| Compound | Symmetry | Case | Theory | Remark | Result |
|---|---|---|---|---|---|
| Fe$_{11}$Si | C2/m, no. 12 | osmium incorporated on the iron sublattice (Os$_\text{Fe}$) (site 1 of 5), 1 out of 33 | PBEsol+DMFT | - | largest screened d-shell local moment in the paramagnetic phase 2.193 μ_B; largest instantaneous d-electron local moment 2.542 μ_B |
| Nb2FeB2 | P4/mbm | Ni substituting for Fe, 1 in 6 | PBEsol+DMFT | - | largest screened d-shell local moment in the paramagnetic phase 1.477 μ_B; largest instantaneous d-electron local moment 2.125 μ_B |
| GaPdO$_{2}$ | P6$_{3}$/mmc, no. 194 | neutral hydrogen in an interstitial position (H$_\text{i}$), 32-atom host supercell | PBEsol+DMFT | - | largest screened d-shell local moment in the paramagnetic phase 0.151 μ_B; largest instantaneous d-electron local moment 0.920 μ_B |
| VMoFe2 | P4/mmm | - | PBEsol+DMFT | - | largest screened d-shell local moment in the paramagnetic phase 0.248 μ_B; largest instantaneous d-electron local moment 1.807 μ_B; QP mass enhancement 1.400 |
| Al$_{5}$PtCo$_{4}$ | P4/mmm, no. 123 | (110) face, 4.0 Å thick layer | PBEsol+DMFT | - | largest screened d-shell local moment in the paramagnetic phase 0.740 μ_B; largest instantaneous d-electron local moment 1.465 μ_B; QP mass enhancement 2.285 |
| Ni$_{4}$Rh$_{3}$ | I4/mmm, no. 139 | - | PBEsol+DMFT | - | largest screened d-shell local moment in the paramagnetic phase 0.275 μ_B; largest instantaneous d-electron local moment 1.298 μ_B; QP mass enhancement 1.706 |
| Sn$_{3}$Fe$_{13}$ | Pm-3m, no. 221 | - | PBEsol+DMFT | - | largest screened d-shell local moment in the paramagnetic phase 2.531 μ_B; largest instantaneous d-electron local moment 2.716 μ_B |
| Al$_{4}$Co$_{6}$WTi | Pmmm, no. 47 | - | PBEsol+DMFT | - | largest screened d-shell local moment in the paramagnetic phase 0.543 μ_B; largest instantaneous d-electron local moment 1.585 μ_B; QP mass enhancement 1.623 |
| 1T-VS$_{2}$ | - | aluminum incorporated on the vanadium sublattice (Al$_\text{V}$), 1 out of 9 | PBEsol+DMFT | - | largest screened d-shell local moment in the paramagnetic phase 0.453 μ_B; largest instantaneous d-electron local moment 1.846 μ_B |
| NiCuCs$_{2}$As$_{2}$ | P1, no. 1 | - | PBEsol+DMFT | - | largest screened d-shell local moment in the paramagnetic phase 0.279 μ_B; largest instantaneous d-electron local moment 1.030 μ_B; QP mass enhancement 1.372 |
| Ir$_{3}$Mn | P6$_{3}$/mmc, no. 194 | - | PBEsol+DMFT | not the ground state | largest screened d-shell local moment in the paramagnetic phase 1.663 μ_B; largest instantaneous d-electron local moment 2.631 μ_B; QP mass enhancement 2.103 |
| CoHfSi | Pnma, no. 62 | - | PBEsol+DMFT | - | largest screened d-shell local moment in the paramagnetic phase 0.162 μ_B; largest instantaneous d-electron local moment 1.405 μ_B; QP mass enhancement 1.213 |
| FeF$_{2}$ | C2/m, no. 12 | - | PBEsol+DMFT | not the ground state | largest screened d-shell local moment in the paramagnetic phase 3.915 μ_B; largest instantaneous d-electron local moment 3.926 μ_B |
| Pd$_{2}$Co | Immm, no. 71 | (001) face, 16.2 Å thick layer | PBEsol+DMFT | - | largest screened d-shell local moment in the paramagnetic phase 1.906 μ_B; largest instantaneous d-electron local moment 2.014 μ_B |
| Al$_{4}$Co$_{2}$TaTi | P4mm, no. 99 | zinc incorporated on the aluminum sublattice (Zn$_\text{Al}$) (next to 4 Co and 4 Ti), 25% Zn doping | PBEsol+DMFT | - | largest screened d-shell local moment in the paramagnetic phase 0.242 μ_B; largest instantaneous d-electron local moment 1.661 μ_B |
| Cd$_{2}$ZnCo$_{6}$Si$_{3}$ | Cmmm, no. 65 | - | PBEsol+DMFT | - | largest screened d-shell local moment in the paramagnetic phase 0.178 μ_B; largest instantaneous d-electron local moment 1.325 μ_B; QP mass enhancement 1.454 |